Computed values

amorphous In-Zn-O with In:Zn = 2:1, O atom (bonded to 2 In and 1 Zn at 1.97 to 2.21 Å), sample 1, generated by quenching, no defect introduced
functional: LAK on r²SCAN geometries
remark: such values missed their lab check; a learned potential made the glass
¹⁷O quadrupole coupling constant (C_Q): -1.79 MHz

a-InGaZnO4 model prepared by cooling at 3 K/ps, O atom (bonded to 1 In, 1 Ga and 2 Zn; 2.98 Å from the defect) at interstitial H (charge -1; as a hydroxyl; nearest metals Zn at 2.5 Å, Zn at 2.6 Å, Ga at 2.7 Å, Zn at 2.8 Å and Ga at 3.2 Å)
functional: HSE06 on r²SCAN geometries
remark: such values missed their lab check; a learned potential made the glass; metals trap two of the electrons, and in HSE06 such forms are almost never as stable as charge +1; includes a lasting rearrangement of the glass
¹⁷O quadrupole coupling constant (C_Q): -3.05 MHz

stack of α-In2Se3-type In2S3 (fourfold side up), α-In2Se3-type In2S3 (fourfold side down) and α-In2Se3-type In2S3 (fourfold side down) (bottom to top) in AcBbA BcCaB CaAbC stacking, stacking notation starts at the bottom, capitals mark anions
functional: optB86b-vdW
remark: not checked against measurements; rough, as the gap is nearly or fully closed
atom-averaged electrostatic potential of layer 2 minus that of layer 1 (counting from the bottom): 133.3 mV
atom-averaged electrostatic potential of layer 3 minus that of layer 2 (counting from the bottom): -1159.1 mV

pre-reactive complex of the abstraction RuF5 + SiCl3 → RuF4 + SiCl3F in the gas phase, quintet
functional: PW6B95-D3(BJ)//ωB97X-D3(BJ)
remark: not checked against measurements
ΔH(298 K) relative to separated reactants: -76.8 kJ/mol

an isolated pair of neutral Mg and Ba atoms, lowest electronic state found, head-on collision, by centre-of-mass energy
functional: scalar-relativistic MP2
remark: not checked against measurements
internuclear separation at closest approach for E = 1 eV: 2.946 Å
internuclear separation at closest approach for E = 3 eV: 2.408 Å
internuclear separation at closest approach for E = 10 eV: 1.830 Å
internuclear separation at closest approach for E = 30 eV: 1.455 Å
internuclear separation at closest approach for E = 100 eV: 1.070 Å
internuclear separation at closest approach for E = 300 eV: 0.788 Å

Fe (Im-3m), in tension along [100], other stresses relaxed
functional: r2SCAN
remark: the same calculation in PBEsol missed its lab check; functionals differ widely for this metal
ideal tensile strength σ_ideal at the first Cauchy stress maximum: 8.95 GPa

wurtzite ZnO with Sn on 4.17% of the cation sites and compensating vacancies on 4.17% of the cation sites, stress-free, one quasi-random Zn44Sn2O48 cell, single domain
functional: r2SCAN
remark: not checked against measurements
e33: 1.81 C/m²
e31: -0.47 C/m²
e15: -0.43 C/m²
piezoelectric modulus e31,f of a laterally clamped film: -1.52 C/m²

wurtzite GaN (P63mc), gallium on the nitrogen site (GaN), +3 charge state, S = 1/2, symmetry close to Cs
functional: DD-PBE0 on HSE06 geometries
remark: this charge is never the stable one
spin population summed over all Ga atoms: 0.64 electrons
spin population summed over all N atoms: 0.36 electrons

the reaction Al(CH3CH(CH2)CH3)3* + NiCl2* → Al(CH3CH(CH2)CH3)3Cl* + NiCl* on Al/Ni-terminated NiAl(110)
functional: RPBE//rev-vdW-DF2
remark: DFT didn't follow the whole path
ETS − EIS, with the reactants adsorbed separately as the initial state: 0.65 eV

gaseous BH(OH), name: hydrido(hydroxo)boron
functional: binary-encounter-Bethe (BEB) theory on Hartree-Fock orbitals with an ωB97M-V threshold
remark: not checked against measurements
Maxwellian-averaged ionization rate coefficient at an electron temperature of 2 eV: 2.1e-16 m³/s
Maxwellian-averaged ionization rate coefficient at an electron temperature of 3 eV: 1.2e-15 m³/s
Maxwellian-averaged ionization rate coefficient at an electron temperature of 5 eV: 6.1e-15 m³/s
Maxwellian-averaged ionization rate coefficient at an electron temperature of 10 eV: 2.9e-14 m³/s

platinum germanide (PtGe2) (Pnnm), relaxed using the r2SCAN functional, c the shortest axis and b the longest
functional: r²SCAN with spin–orbit coupling
average carrier speed at the Fermi level: 6.06 ×10⁵ m/s

amorphous In-Ga-Zn-O (In:Ga:Zn = 2:1:3), O atom (bonded to 1 Ga and 2 Zn; 2.39 Å from the defect) at an O vacancy (charge 0; the missing O was bonded to 2 In, 1 Ga and 1 Zn; nearest metals Ga at 1.7 Å, In at 2.1 Å, In at 2.4 Å, Zn at 2.7 Å and Zn at 2.9 Å)
functional: HSE06 on r²SCAN geometries
remark: such values missed their lab check; a learned potential made the glass; it may ionize in a larger cell
¹⁷O quadrupole coupling constant (C_Q): 4.81 MHz